First-principles data

Crystal & Space group & measured & Theory & Result \\
\hline
YScN$_{2}$ & C2/m & - & DFT (PBEsol) & arithmetic mean of the Voigt and Reuss shear moduli 137.9 GPa; VRH Young's modulus 330.9 GPa \\
Sr$_{5}$CaSnGeO$_{2}$ & Amm2 & - & SevenNet-0 (machine-learned potential) & arithmetic mean of the Voigt and Reuss shear moduli 22.48 GPa; VRH Young's modulus 57.62 GPa; frequency of the highest optical mode at Γ in the computed cell 300.1 1/cm; energy of mixing ΔE$_{mix}$ (reference states: Sr$_{6}$SnGeO$_{2}$ and Ca$_{6}$SnGeO$_{2}$, both in space group P4/mmm) 1.112 meV atom⁻¹; Hill-averaged Poisson ratio 0.281; longitudinal wave velocity of the polycrystalline aggregate 4.083 km s⁻¹ \\
InWO$_{3}$ & Pm$\bar{3}$m & - & PET-MAD-S 1.6 (machine-learned potential) & arithmetic mean of the Voigt and Reuss shear moduli 97.84 GPa; VRH Young's modulus 256.1 GPa; frequency of the highest optical mode at Γ in the computed cell 712.1 1/cm; Hill-averaged Poisson ratio 0.309; longitudinal wave velocity of the polycrystalline aggregate 6.205 km s⁻¹; polycrystalline transverse sound velocity 3.264 km s⁻¹ \\
Ga4As3P & P-43m & - & DFT (PBEsol) & arithmetic mean of the Voigt and Reuss shear moduli 45.53 GPa; VRH Young's modulus 113.1 GPa; energy of mixing ΔE$_{mix}$ (reference states: GaP and GaAs, both in space group F$\bar{4}$3m) 6.054 meV atom⁻¹; Hill-averaged Poisson ratio 0.242; Vickers hardness H$_{V}$ from an empirical formula 6.875 GPa; longitudinal wave velocity of the polycrystalline aggregate 5.150 km s⁻¹ \\
In$_{4}$B$_{4}$N$_{4}$As$_{3}$P & P3m1 & - & PET-OMat-S (machine-learned potential) & arithmetic mean of the Voigt and Reuss shear moduli 68.03 GPa; VRH Young's modulus 169.3 GPa; elastic tensor component C$_{11}$ 211.1 GPa; elastic tensor component C$_{12}$ 62.43 GPa; elastic tensor component C$_{13}$ 39.83 GPa; elastic tensor component C$_{33}$ 292.6 GPa \\
wurtzite SiC & - & SiC (alpha, P63mc): shear modulus = 178 GPa (ceramic, 298 K, sintered, >98 wt% SiC, bulk density 3.14-3.18 g/cm3); SiC (phase not stated): Young's modulus = 400 GPa (fibre), Poisson's ratio = 0.19 (298 K), longitudinal speed of sound = 11400 m/s, transverse speed of sound = 7485 m/s (ceramic) & GFN1-xTB (tight binding) & arithmetic mean of the Voigt and Reuss shear moduli 132.9 GPa; VRH Young's modulus 327.1 GPa; mixing energy relative to Si and C in the P63/mmc structure 46.49 meV atom⁻¹; Hill-averaged Poisson ratio 0.231; longitudinal wave velocity of the polycrystalline aggregate 11.36 km s⁻¹; polycrystalline transverse sound velocity 6.721 km s⁻¹ \\
Ga$_{5}$P$_{4}$As & I$\bar{4}$ & - & PET-OMat-S+D3(BJ) (machine-learned potential) & arithmetic mean of the Voigt and Reuss shear moduli 48.08 GPa; VRH Young's modulus 119.7 GPa; elastic tensor component C$_{11}$ 132.3 GPa; elastic tensor component C$_{12}$ 45.44 GPa; elastic tensor component C$_{13}$ 56.15 GPa; elastic tensor component C$_{33}$ 121.9 GPa \\
W$_{2}$Mo$_{5}$ & C2/m & - & EAM (force field) & arithmetic mean of the Voigt and Reuss shear moduli 133.0 GPa; VRH Young's modulus 346.4 GPa; Hill-averaged Poisson ratio 0.303; longitudinal wave velocity of the polycrystalline aggregate 6.071 km s⁻¹; polycrystalline transverse sound velocity 3.230 km s⁻¹; θ$_{D}$ from the mean sound velocity 428.4 K \\